First-principles data

tetragonal Al₄AgPd₃La₂ (space group P-4m2) was studied in r²SCAN, where its bare plasma frequency ω_pl equals 4.30 eV, its RMS Fermi velocity equals 4.45 ×10⁵ m/s, its ρ_0λ product equals 12.5 ×10⁻¹⁶ Ω m², its smallest intraband plasma frequency equals 3.09 eV, its highest plasma frequency ω_p in any direction equals 4.79 eV and its ρλ product along the best axis equals 9.86 ×10⁻¹⁶ Ω m².
monoclinic Pt₂Ni₃ (space group Pm) was studied in r²SCAN, where its bare plasma frequency ω_pl equals 5.24 eV, its RMS Fermi velocity equals 4.44 ×10⁵ m/s, its ρ_0λ product equals 9.94 ×10⁻¹⁶ Ω m², its smallest intraband plasma frequency equals 4.41 eV, its highest plasma frequency ω_p in any direction equals 6.31 eV and its ρλ product along the best axis equals 6.49 ×10⁻¹⁶ Ω m².
Within r²SCAN, cubic Pd₂MgY (space group Fm-3m) is found to have a bare plasma frequency ω_pl of 6.40 eV, an RMS Fermi velocity of 7.90 ×10⁵ m/s and a ρ_0λ product of 9.72 ×10⁻¹⁶ Ω m².
Within r²SCAN, orthorhombic Rh₅Fe₂V (space group Pbam) is found to have a bare plasma frequency ω_pl of 2.95 eV, an RMS Fermi velocity of 3.21 ×10⁵ m/s, a ρ_0λ product of 20.3 ×10⁻¹⁶ Ω m², a smallest intraband plasma frequency of 2.69 eV, a highest plasma frequency ω_p in any direction of 3.16 eV and a ρλ product along the best axis of 16.1 ×10⁻¹⁶ Ω m².
Within r²SCAN, ZrRh5In4 (space group P4/mmm) is found to have a bare plasma frequency ω_pl of 3.62 eV, an RMS Fermi velocity of 4.03 ×10⁵ m/s, a ρ_0λ product of 16.7 ×10⁻¹⁶ Ω m², a smallest intraband plasma frequency of 2.62 eV, a highest plasma frequency ω_p in any direction of 4.03 eV and a ρλ product along the best axis of 12.8 ×10⁻¹⁶ Ω m².
Within r2SCAN+U, infinite-layer NiLaO₂ is found to have a bare plasma frequency ω_pl of 1.16 eV, an RMS Fermi velocity of 2.32 ×10⁵ m/s, a ρ_0λ product of 97.7 ×10⁻¹⁶ Ω m², a smallest intraband plasma frequency of 0.54 eV, a highest plasma frequency ω_p in any direction of 1.85 eV and a ρλ product along the best axis of 37.1 ×10⁻¹⁶ Ω m².
Within r²SCAN, hexagonal Zn₆Ca₂Si₃ (space group P-62m) is found to have a bare plasma frequency ω_pl of 3.16 eV, an RMS Fermi velocity of 5.96 ×10⁵ m/s, a ρ_0λ product of 31.0 ×10⁻¹⁶ Ω m², a smallest intraband plasma frequency of 2.29 eV, a highest plasma frequency ω_p in any direction of 4.41 eV and a ρλ product along the best axis of 16.7 ×10⁻¹⁶ Ω m².
orthorhombic ScGeTe₄ (space group Cmc2₁) was studied in r2SCAN+rVV10, where its bare plasma frequency ω_pl equals 2.34 eV, its RMS Fermi velocity equals 4.72 ×10⁵ m/s, its ρ_0λ product equals 44.0 ×10⁻¹⁶ Ω m², its smallest intraband plasma frequency equals 0.89 eV, its highest plasma frequency ω_p in any direction equals 3.57 eV and its ρλ product along the best axis equals 20.1 ×10⁻¹⁶ Ω m².
Within r²SCAN, orthorhombic Sc₆PdS₄ (space group Cmcm) is found to have a bare plasma frequency ω_pl of 2.50 eV, an RMS Fermi velocity of 3.00 ×10⁵ m/s, a ρ_0λ product of 25.8 ×10⁻¹⁶ Ω m², a smallest intraband plasma frequency of 1.88 eV, a highest plasma frequency ω_p in any direction of 3.12 eV and a ρλ product along the best axis of 18.1 ×10⁻¹⁶ Ω m².
Within r2SCAN+rVV10, tetragonal Bi₄AgLa₂ (space group P-4m2) is found to have a bare plasma frequency ω_pl of 4.65 eV, an RMS Fermi velocity of 7.61 ×10⁵ m/s, a ρ_0λ product of 19.2 ×10⁻¹⁶ Ω m², a smallest intraband plasma frequency of 2.28 eV, a highest plasma frequency ω_p in any direction of 5.47 eV and a ρλ product along the best axis of 14.4 ×10⁻¹⁶ Ω m².
LaPtAuIn2 (space group P4/nmm) was studied in r²SCAN, where its bare plasma frequency ω_pl equals 4.51 eV, its RMS Fermi velocity equals 5.80 ×10⁵ m/s, its ρ_0λ product equals 14.7 ×10⁻¹⁶ Ω m², its smallest intraband plasma frequency equals 2.82 eV, its highest plasma frequency ω_p in any direction equals 5.15 eV and its ρλ product along the best axis equals 11.3 ×10⁻¹⁶ Ω m².
CoNi3Al4 (space group P4/mmm) was studied in r²SCAN, where its bare plasma frequency ω_pl equals 5.53 eV, its RMS Fermi velocity equals 6.00 ×10⁵ m/s, its ρ_0λ product equals 10.1 ×10⁻¹⁶ Ω m², its smallest intraband plasma frequency equals 3.64 eV, its highest plasma frequency ω_p in any direction equals 6.26 eV and its ρλ product along the best axis equals 7.92 ×10⁻¹⁶ Ω m².